Calculated properties

C_Si + H near the SiO₂/4H-SiC interface on the (11-20) face, interface 1, depth 2.3 Å on the 4H-SiC side
functional: HISS
remark: one site in one model; its depth differs with its charge; not checked against measurements
energy required to remove the H atom to a free neutral atom at fixed defect charge +1: 3.59 eV
binding energy of H relative to the gas-phase atom (Fermi energy at the valence-band maximum of 4H-SiC, positive if favourable): 3.59 eV